CsPuO4 in P21/c by DFT-HSE06 => calculated direct band gap 3.24 eV, calculated band gap with SOC 2.40 eV